Calculated properties

r2SCAN run on L12 TiIr3 (Pm-3m) finished: a-axis length = 3.857 angstrom, density = 18.07 g/cm3, average nearest-neighbor distance = 2.727 angstrom, average nearest-neighbor distance around Ti (CN = 12) = 2.728 angstrom; vs observed: a = 3.85 Å (AuCu3 type)
r2SCAN run on MoPt (Amm2) finished: a-axis length = 4.466 angstrom, lattice parameter b = 8.470 angstrom, cell length c = 4.827 angstrom, density = 15.88 g/cm3, average nearest-neighbor distance = 2.745 angstrom; vs observed: MoPt (phase not stated): density = 15.7 g/cm³ (approximate)
r2SCAN run on ScRh2NiB (P4/mmm), +3% biaxial strain in the (110) plane finished: a-axis length = 4.118 angstrom, cell length c = 3.973 angstrom, density = 7.904 g/cm3, average nearest-neighbor distance = 2.185 angstrom, min. B–1NN distance = 1.986 angstrom, d_max from B to its first coordination shell = 2.059 angstrom
r2SCAN run on titanium mononitride (TiN) (P-62m) finished: a-axis length = 5.093 angstrom, cell length c = 2.795 angstrom, density = 4.909 g/cm3, average nearest-neighbor distance = 2.032 angstrom; vs observed: TiN (cubic (fcc), Fm-3m): density = 5.4 g/cm³
r2SCAN run on delafossite PdCoO2 (R-3m) finished: a-axis length = 2.825 angstrom, cell length c = 17.75 angstrom, density = 8.009 g/cm3, average nearest-neighbor distance = 1.919 angstrom, min. Pd–1NN distance = 2.000 angstrom, d_max from Pd to its first coordination shell = 2.000 angstrom; vs observed: a = 2.83, c = 17.743 Å (delafossite)
HSE06 run on HgZn4S2Se3 (R3m) finished: a-axis length = 4.020 angstrom, cell length c = 49.34 angstrom, density = 5.504 g/cm3, average nearest-neighbor distance = 2.421 angstrom
PBEsol run on KCP (Cc) finished: a-axis length = 8.182 angstrom, lattice parameter b = 4.632 angstrom, cell length c = 9.934 angstrom, density = 1.486 g/cm3, average nearest-neighbor distance = 2.018 angstrom, nearest-neighbor distance averaged over P atoms = 1.590 angstrom
r2SCAN run on In5P2AsSb2 (R3m) finished: a-axis length = 4.387 angstrom, cell length c = 53.92 angstrom, density = 5.291 g/cm3, average nearest-neighbor distance = 2.636 angstrom
r2SCAN run on MnPd2PtO6 (Cmmm) finished: a-axis length = 7.129 angstrom, lattice parameter b = 9.926 angstrom, cell length c = 3.175 angstrom, density = 8.260 g/cm3, average nearest-neighbor distance = 2.006 angstrom, min. O–1NN distance = 1.947 angstrom
r2SCAN run on Ba2ZrPdO6 (Fm-3m) finished: a-axis length = 8.195 angstrom, density = 6.859 g/cm3, average nearest-neighbor distance = 2.198 angstrom
r2SCAN run on In3Al4P3As4 (R3m) finished: a-axis length = 4.077 angstrom, cell length c = 70.19 angstrom, density = 4.165 g/cm3, average nearest-neighbor distance = 2.460 angstrom
r2SCAN run on SrNiSi2 (C2/m) finished: a-axis length = 6.776 angstrom, lattice parameter b = 3.908 angstrom, cell length c = 6.150 angstrom, density = 4.440 g/cm3, average nearest-neighbor distance = 2.551 angstrom, average nearest-neighbor distance around Sr (CN = 20) = 3.566 angstrom